Calculations on tetragonal MgMo2Si2 [P4/mbm, No. 127] (slab: large) with r²SCAN (remark: +3.58 eV on another face) yield an E_ads(C) − E_ads(O) (r2SCAN) of 3.01 eV.